First-principles data

Crystal; Symmetry; System; Method; Result
MgS2O6F2 (magnesium fluorosulfate); P-3; 300 K; r²SCAN+rVV10; "median heat-carrier speed in the most thermally conductive direction 2.0 km s⁻¹; τ_median of heat carriers along the axis of largest κ 3.2 ps"
BaPdO3; P63cm; 300 K; r²SCAN; median speed of heat-carrying phonons 4.9 km s⁻¹